{"formula": "single nickel atom substituted into the copper lattice 3.6 Å beneath the (100) face", "xc": "rev-vdW-DF2", "remark": "this method missed its lab check on pure metals", "energy change on replacing one Cu with Ni (solid Cu and ferromagnetic solid Ni reservoirs) [eV]": -0.02, "seg. energy (ref. like site at depth 5.4 Å, negative favors this site) [eV]": 0.01}